AgPt$_2$Ca$_2$ (Immm, #71) | r2SCAN meta-GGA | ΔE$_f$ -0.82 eV atom⁻¹
ZrMgSc$_2$C (P4/mmm, #123) | r2SCAN meta-GGA | wavelength of the dip in reflectivity 410 nm | reflectance at the local minimum of the reflection spectrum 43 %
CoHf$_2$B$_2$ (Cmmm, #65) | r2SCAN meta-GGA | principal component of the electric field gradient at the hafnium site -5.11 ×10²¹ V/m² | EFG asymmetry parameter η at the Hf site 0.37 | modulus of the hafnium nuclear quadrupole coupling e²Qq/h 416 MHz | highest Hf NQR frequency 87.9 MHz | principal component of the electric field gradient at the cobalt site -0.62 ×10²¹ V/m² | EFG asymmetry parameter η at the Co site 0.58
Co$_4$HfSc$_3$ (Pmmm, #47) | r2SCAN meta-GGA | ΔE$_f$ -0.34 eV atom⁻¹
PuYI$_6$ (C2, #5) | r²SCAN+rVV10 shifted to the HSE06 gap | lowest photon energy with direct absorption coefficient α$_{dir}$ ≥ 1 μm⁻¹ 3.02 eV | computed absorption onset relative to the band gap 0.33 eV | lowest photon energy with direct absorption coefficient α$_{dir}$ ≥ 10 μm⁻¹ 4.64 eV | α at 589 nm (direct transitions only) 0.00 per μm | photovoltaic efficiency limit of a 0.5 μm film from direct optical transitions 2.6 %
Pt3Ge (C2/m) | r2SCAN meta-GGA | principal component of the electric field gradient at the germanium site -4.68 ×10²¹ V/m² | EFG asymmetry parameter η at the Ge site 0.10 | modulus of the germanium nuclear quadrupole coupling e²Qq/h 22.2 MHz | highest Ge NQR frequency 3.69 MHz
MoCu$_2$KBr$_8$ (P$\bar{1}$, #2) | r²SCAN+U+rVV10 | Θ$_{CW}$ -27 K
Ca2Fe2O5 (Ima2) | r²SCAN+U | elastic tensor component C$_{44}$ 54.9 GPa | elastic tensor component C$_{55}$ 63.4 GPa | elastic tensor component C$_{66}$ 68.8 GPa
In$_3$PdSc$_3$Ge$_2$ (P$\bar{6}$2m, #189) | r2SCAN meta-GGA | Sc 3d PDOS at E$_F$ (states/eV/Sc atom) 0.88 | Pd 4d PDOS at E$_F$ (states/eV/Pd atom) 0.27 | In 5s PDOS at E$_F$ (states/eV/In atom) 0.061 | In 5p PDOS at E$_F$ (states/eV/In atom) 0.24 | Ge 4s PDOS at E$_F$ (states/eV/Ge atom) 0.044 | Ge 4p PDOS at E$_F$ (states/eV/Ge atom) 0.16
tavorite lithium nickel fluorosulfate | r²SCAN+U shifted to the HSE06 gap | long-wavelength index of refraction 1.62 | high-frequency dielectric constant 2.63 | refractive index at 589 nm 1.64 | long-wavelength Δn 0.022 | birefringence (λ = 589 nm) 0.023 | Abbe number (ν$_d$) 69
Cu$_8$Pd (I4/mmm, #139) | r2SCAN meta-GGA | B$_0$ 167 GPa
Rh$_3$NbZr$_4$ (P4/mmm, #123) | r2SCAN meta-GGA | Zr 4d electron count per atom (filled states) 2.9 | barycentre of the filled part of the Zr 4d band referenced to the Fermi energy -2.51 eV | Nb 4d electron count per atom (filled states) 4.4 | barycentre of the filled part of the Nb 4d band referenced to the Fermi energy -1.46 eV | Rh 4d electron count per atom (filled states) 8.3 | barycentre of the filled part of the Rh 4d band referenced to the Fermi energy -3.17 eV
CaAsO3 (P-1) | r2SCAN meta-GGA | average electron effective mass 2.40 m0
UTe2I2 (C2/m) | HSE06 hybrid DFT | computed minimum direct energy gap 1.54 eV
NH$_4$CaBr$_3$ (P2$_1$, #4) | r²SCAN+rVV10 | average Bader volume of Ca 13.7 Å³ | average Bader volume of N 15.1 Å³ | average Bader volume of H 3.1 Å³ | average Bader volume of Br 40.3 Å³
Ag5SbS6 (C2/m) | r2SCAN meta-GGA | interband ε$_2$ averaged over 800–2500 nm 23